With BEEF-vdW + harmonic transition-state theory on rescaled rev-vdW-DF2 geometries and vibrations, we obtain for outward diffusion of N at the Ru(0001) surface (the most weakly bound atom of an adsorbed layer of 5.2 N atoms/nm² (3 per cell), with the others left on the surface, from its most stable site up to 2.15 Å deep to that on the surface) (remark: not checked against measurements) a log10 of the rate constant in s⁻¹ (200 °C) of 3.9, a log10 of the rate constant in s⁻¹ (300 °C) of 5.5 and a log10 of the rate constant in s⁻¹ (400 °C) of 6.7. With rev-vdW-DF2 on r2SCAN+rVV10 geometries, we obtain for one Ni atom on freestanding graphene containing a 55-77 Stone-Wales defect (remark: not checked against measurements) a barrier to pass through the sheet from where it lands of 3.08 eV. With optB88-vdW//rev-vdW-DF2, we obtain for the decomposition CH₃C(O)CHC(CH₂)O* → CH₃C(O)CHCCH₂* + O* over Si-terminated IrSi(011), indexed with b < a < c (remark: not checked against measurements) a reaction energy (each species adsorbed separately) of 0.82 eV. Calculations on the reaction OH* + BuPO3H2 → O2P(OH)Bu* + H2O (BuPO3H2 = butylphosphonic acid) on amorphous HfO₂ with 6.7 OH/nm² (1.19 nm² cell) with HSE06-D3(BJ)//r2SCAN+rVV10 (remark: not checked against measurements; one patch of a glass that a learned potential made) yield a reaction energy (from the separated reactants to the adsorbed products) of -2.23 eV, a reaction energy (from the separated reactants to the separated products) of -1.78 eV and a desorption energy of the gaseous product of 0.45 eV. With r2SCAN, we obtain for a Zn atom (neighbours O at 1.87, 2.06, 2.20 and 2.20 Å; H at 1.90 Å; nearest metal Ga at 2.85 Å; 1.9 Å from the defect) at an O vacancy holding two H (charge 0; as two H on metals; the missing O was bonded to 2 In and 2 Zn; nearest metals Zn at 2.0 Å, In at 2.1 Å, In at 2.2 Å, Zn at 2.5 Å and Zn at 3.4 Å) in non-crystalline In–Ga–Zn oxide with [In]:[Ga]:[Zn] = 2:1:1 (remark: such values missed their lab check; a learned potential made the glass) a quadrupole coupling C_Q of ⁶⁷Zn of -31.7 MHz and a field-gradient asymmetry η of 0.86. Calculations on gaseous TaBr5 with PBE0-D3(BJ) yield a dipole moment of 0.00 D, a HOMO energy of -8.23 eV, a calculated HOMO-LUMO gap of 4.51 eV, a zero-point energy of 11.2 kJ/mol, a standard entropy at 298 K of 447 J/(mol K) and a harmonic wavenumber of the strongest infrared band of 255 cm-1. With PBE0-D3(BJ)//ωB97X-D3(BJ), we obtain for the gas-phase dissociative ionization e⁻ + PO2(OH) → PO2 + OH⁺ + 2 e⁻ (remark: not checked against measurements) a thermochemical threshold energy at 0 K of 17.38 eV. Calculations on interstitial H (charge +1; 1.6 Å into the amorphous SiO2 from the interface at the Si face (0001) of 4H-SiC; nearest its centre are H at 0.0 Å, C at 1.1 Å and H at 1.8 Å) in a stack of SiO₂/4H-SiC structure (polar faces) after nitridation with PBEsol on HSE06 geometries (remark: atoms' shifts narrowly missed their lab check; one small model of the interface) yield an initial-state C 1s binding-energy shift caused by the defect (one atom 1.1 Å from the defect's centre) of -0.14 eV, an initial-state O 1s binding-energy shift caused by the defect (one atom 2.3 Å from the defect's centre) of 0.30 eV, an initial-state O 1s binding-energy shift caused by the defect (one atom 2.7 Å from the defect's centre) of 0.32 eV, an initial-state Si 2p binding-energy shift caused by the defect (one atom 2.7 Å from the defect's centre, the lower in value of 2 sorts there) of 0.45 eV, an initial-state Si 2p binding-energy shift caused by the defect (one atom 2.7 Å from the defect's centre, the higher in value of 2 sorts there) of 0.52 eV and an initial-state Si 2p binding-energy shift caused by the defect (one atom 3.1 Å from the defect's centre) of 0.33 eV. With r2SCAN-D4//ωB97X-D3(BJ), we obtain for electron-impact ion-pair formation from gas-phase HfBr₄ giving HfBr₃⁺ and Br⁻ (remark: not checked against measurements) a thermochemical threshold energy at 0 K of 8.81 eV. With r2SCAN+rVV10, we obtain for PhSH adsorbed on β-Si3N4(0001) with 6.0 F and 6.0 NH per nm² (coverage 0.67 per nm², intact) (remark: not checked against measurements) an adsorption energy (negative if bound) of -0.55 eV. With r2SCAN+rVV10, we obtain for the etch step CF4(g) → CF3 (on 1 O and 1 Sr) + F (on 4 Sr and 1 Ti) (CF4 breaking its C-F bond) on clean SrO-terminated (001) surface of tetragonal SrTiO₃ (1.21 nm² cell) (remark: not checked against measurements) an adsorption energy before reaction (negative if bound) of -0.30 eV and a reaction energy (from the separated reactants to the product) of -3.35 eV. Calculations on the gas-phase oxidative addition CuCl + HI → CuHClI with r2SCAN-D4//ωB97X-D3(BJ) (remark: the same calculation in ωB97M-V missed its lab check on transition metals' reaction enthalpies; a species has a lower, rearranged form; a species is a high-lying triplet, not what would really form) yield a reaction enthalpy at 298 K of 47.2 kJ/mol. With r2SCAN, we obtain for a nearest-neighbor Ge_Ga–Hᵢ pair in monoclinic Ga₂O₃ (charge 0, at a 4-fold site of Ga, C1 symmetry, atom: the defect's H, with 1 Ge and 1 Ga as neighbours) a bond angle Ge-H-Ga of 107 degrees. With r2SCAN-D4//ωB97X-D3(BJ), we obtain for the gas-phase DEA reaction SO₂F + e⁻ → SO₂⁻ + F (remark: not checked against measurements) a thermochemical threshold energy at 0 K of 0.87 eV. Calculations on a shorted FeCAP made of (001)-oriented Pca21 Hf₀.₅Zr₀.₅O₂ and Al(111) electrodes (8 cation planes thick, ordered alloy, fcc Al strained to fit the film, abrupt single-domain model, polarization counted from cubic fluorite) with HSE06 band edges on the r2SCAN+rVV10 line-up (remark: this method missed its lab check; the electrode is strained by up to 6.9%) yield an electron barrier (interface that the polarization points away from) of 1.90 eV, an electron barrier (interface that the polarization points toward) of 1.92 eV, a hole barrier (interface that the polarization points away from) of 3.84 eV and a hole barrier (interface that the polarization points toward) of 3.82 eV. Calculations on Br atom loss from gaseous SiClBr₃ to form SiClBr₂ with B2GP-PLYP-D3(BJ)//ωB97X-D3(BJ) (remark: not checked against measurements) yield a bond dissociation energy at 0 K of 3.76 eV. Calculations on a Zn atom (bonded to 5 O; 3.95 Å from the defect) at an O vacancy (charge +2; the missing O was bonded to 4 In; nearest metals In at 2.4 Å, In at 2.6 Å, In at 2.6 Å, In at 2.7 Å and Ga at 3.8 Å) in non-crystalline In–Ga–Zn oxide with [In]:[Ga]:[Zn] = 3:2:1 with r2SCAN (remark: not checked against measurements; a learned potential made the glass; without the cell's charged background, about 0.2 eV higher per unit of positive charge; with the core hole its sign may differ) yield an initial-state Zn 1s binding-energy shift (relative to its element's mean in the defect-free film) of -0.32 eV and an initial-state Zn 1s binding-energy shift (relative to the same atom without the defect) of 0.04 eV. Calculations on a C atom (bonded to H and 2 C; C-C 1.35 to 1.46 Å; the higher in binding energy of 2 such) of gaseous 1-methylcyclopentadiene (MeCpH) (isolated molecule) with r2SCAN on r2SCAN+rVV10 geometries yield a Bader charge of C (ground state) of -0.07 e and a Bader charge of C (with the core hole, counting its charge) of -1.20 e. With r2SCAN+rVV10, we obtain for the etch step *GeF2 + HF(g) → *GeF2-F + H (on 1 O) (HF splitting its H-F bond) on fluorinated rutile GeO2(110), with 5.6 terminal F and 5.6 bridging F per nm² (at a site with one Ge that starts bonded to O at 1.84, O at 1.84, O at 1.86, O at 1.86, F at 1.92 and F at 1.92 Å, 1.07 nm² cell) (remark: sensitive to the slab's thickness) a zero-point correction to the adsorption energy before reaction of 0.06 eV. With HSE06 on r2SCAN geometries, we obtain for the screw-oriented perfect dislocation in GaAs in F4̄3m (Burgers vector 1/2⟨110⟩, line along ⟨110⟩, core structure: shuffle set, in the middle of a six-membered ring, dipole array with cores 20 Å apart) (remark: this method missed its lab check) a highest filled level above the bulk valence band (with a bulk gap of 1.36 eV) of 0.18 eV and a lowest empty level above the bulk valence band (with a bulk gap of 1.36 eV) of 1.06 eV. With scalar-relativistic r2SCAN, we obtain for a pair of neutral Ti and Zr atoms in vacuum (lowest electronic state found, positive if the Zr end is positive) a dipole moment (0.25 Å apart) of 1.87 D, a dipole moment (0.3 Å apart) of 1.20 D, a dipole moment (0.35 Å apart) of 0.93 D, a dipole moment (0.4 Å apart) of -0.11 D, a dipole moment (0.45 Å apart) of -0.92 D and a dipole moment (0.5 Å apart) of 1.65 D. With HSE06, we obtain for a vacancy of In in bixbyite In2O3 in Ia-3 (charge +2, spin 3/2, on the In site with 6 O at a mean 2.19 Å, about C2 symmetry, nucleus: In with 6 O at 2.10 to 2.27 Å, 2.27 Å from the atom with the most spin, mean of 2 alike) (remark: a lower, rearranged state exists; the state is in doubt; the ground state is unsure; the isotropic part lacks core polarization) a principal ¹¹⁵In hyperfine value (smallest in size) of -29.4 MHz, a principal ¹¹⁵In hyperfine value (middle in size) of -29.7 MHz and a principal ¹¹⁵In hyperfine value (largest in size) of -30.8 MHz. With r2SCAN, we obtain for interstitial hydrogen near the interface between Si₄O₅N₂ and Si(001) (5.5 Å into the Si from interface 1, bonded to 2 Si at charge +1, bonded to 1 Si at charge -1) (remark: one site in one model; a metastable level in HSE06; its depth differs with its charge; the same calculation in HSE06 missed its lab check) a transition level above valence band of Si (0/-1) of 0.61 eV. With HSE06, we obtain for Si on Li's site in ferroelectric LiNbO3 in R3c (remark: a further charge may be stable) a highest stable charge of 3 e and a lowest stable charge of 0.00 e.